compound  space group  functional  calculated Eg [eV]
In2WO6  P321, #150  HSE  4.22